{"formula": "AuBe5-type ZrNi5", "sg": "F-43m", "xc": "PBEsol", "mean atomic volume [Å³ per atom]": 12.0}
{"formula": "NiRhP", "sg": "P4/nmm", "xc": "r2SCAN", "theoretical density [g/cc]": 9.00, "formation energy ΔE_cp relative to the most competing phases [meV atom⁻¹]": -24, "E_coh [eV atom⁻¹]": 5.20, "DOS(E_F) [per eV per atom]": 0.12}
{"formula": "AgBeAsO₄", "sg": "R3̄m", "xc": "HSE06", "theoretical minimum vertical gap between the valence and conduction bands [eV]": 4.13}
{"formula": "LiEu₂MgH₆", "sg": "P4/mmm", "xc": "r2SCAN", "net magnetic moment μ [Bohr magnetons per atom]": 1.49}
{"formula": "TiFe2Zn", "sg": "I4/mmm", "xc": "r2SCAN", "maximum on-site magnetic moment [Bohr magnetons]": 2.57, "net magnetization [T]": 0.84, "abs(P(E_F)) [%]": 64, "E(lowest non-FM order) − E(FM) [meV per magnetic atom]": 90.8}
{"formula": "Hg₂SnSe₄", "sg": "Pc", "xc": "r2SCAN+rVV10", "theoretical band gap [eV]": 0.59}
{"formula": "TlBiSe2", "sg": "R-3m", "xc": "r2SCAN", "heat of formation [eV atom⁻¹]": -0.51}
{"formula": "Ta₃W₅C₇", "sg": "P4/mmm", "xc": "r2SCAN", "net magnetic moment μ [Bohr magnetons per atom]": 0.00}
{"formula": "lutetium oxyselenide", "sg": "P6₃/mmc", "xc": "rev-vdW-DF2", "heat of formation [eV atom⁻¹]": -3.17}
{"formula": "Mn₂Ta₂O₉", "sg": "P1", "xc": "r2SCAN", "remark": "the magnetic order is undecided", "maximum on-site magnetic moment [Bohr magnetons]": 2.48, "net magnetization [T]": 0.49, "E(lowest non-FM order) − E(FM) [meV per magnetic atom]": 0.0}
{"formula": "Ba3Fe2O7", "sg": "Cmcm", "xc": "r2SCAN+U", "remark": "the magnetic order is undecided", "net magnetic moment μ [Bohr magnetons per atom]": 0.67}
{"formula": "HfTiN₂Cl₂", "sg": "P2₁/m", "xc": "DD-r2SCANH with spin-orbit coupling", "theoretical band gap [eV]": 2.58}